{"compound": "amorphous In-Ga-O with In:Ga = 1:1", "system": "In atom (neighbours O at 2.15, 2.15, 2.16, 2.26, 2.30 and 2.37 Å; nearest metal Ga at 3.04 Å; 3.56 Å from the defect) at interstitial H (charge +1; as a hydroxyl; nearest metals Ga at 2.4 Å, Ga at 2.4 Å, In at 2.8 Å, In at 2.9 Å and Ga at 3.0 Å)", "method": "r²SCAN", "remark": "not checked against measurements; a learned potential made the glass; includes a lasting rearrangement of the glass; without the cell's charged background, about 0.2 eV higher per unit of positive charge; with the core hole its sign may differ", "initial-state In 1s core-level binding energy shift relative to the In average in the defect-free film [eV]": 0.56, "defect-induced initial-state shift in the In 1s binding energy of the same atom [eV]": 0.59}
{"compound": "gaseous Ca(allyl)2", "system": "name: bis(allyl)calcium", "method": "binary-encounter-Bethe (BEB) theory on G0W0 levels//ωB97X-D3(BJ)", "remark": "this method missed its lab check", "maximum total EI cross section [Å²]": 20.6}